Simulation summary

CH$_{2}$* → CH* + H* on Al/Co-terminated CoAl(110) by harmonic transition-state theory on r2SCAN+rVV10//rev-vdW-DF2 (remark: the same calculation in rev-vdW-DF2 missed its lab check on barriers; the slab's lower magnetic state isn't used) → log10 of the forward rate constant in s⁻¹ at 200 °C 12.8, log10 of the forward rate constant in s⁻¹ at 300 °C 12.8, log10 of the forward rate constant in s⁻¹ at 400 °C 12.9, log10 of the reverse rate constant in s⁻¹ at 300 °C, per site at unit coverages 6.9
amorphous InGaZnO4 of low density (4.75 g/cm³), Zn atom (neighbours O at 1.85, 1.88, 1.92 and 2.47 Å; nearest metal Ga at 2.94 Å; 3.18 Å from the defect) at interstitial H (charge +1; as a hydroxyl; nearest metals Ga at 2.4 Å, In at 2.7 Å, Zn at 2.9 Å, In at 2.9 Å and Zn at 3.2 Å) by HSE06 ΔSCF on r2SCAN geometries (remark: not checked against measurements; a learned potential made the glass; without the cell's charged background, about 0.2 eV higher per unit of positive charge) → Zn 2p core-level shift (CLS) from the mean Zn binding energy in the pristine film 0.53 eV